gas-phase reaction Zr(NMe2)(OMe)3 → ZrH(OMe)3 + MeN=CH2 by ωB97M-V//PBE0-D3(BJ) (remark: not checked against measurements) -> reaction enthalpy at 298 K 182.5 kJ/mol, Gibbs free energy change of the reaction at 298 K and 1 bar 136 kJ/mol, Gibbs free energy change of the reaction at 500 K and 1 bar 102 kJ/mol, Gibbs free energy change of the reaction at 700 K and 1 bar 68 kJ/mol
Ir (space group #225), O bound to a monovacancy, O coordinated by 3 Ir, vacancy formation energy included, O referenced to gas-phase O2 by RPBE on rescaled r2SCAN geometries (remark: not checked against measurements) -> solution energy without ZPE correction 2.08 eV, solution energy with zero-point vibrational energy (ZPVE) evaluated at the r2SCAN level 2.13 eV